Computed values

Compound; Space group; Theory; Frequency of the lowest Γ-point optical mode [cm-1]; Highest zone-centre vibrational frequency including the LO shift [cm-1]; Average frequency of the IR-active modes [cm-1]
Ba3CaOCl6; P63mc; r²SCAN+rVV10; 51; 447; 97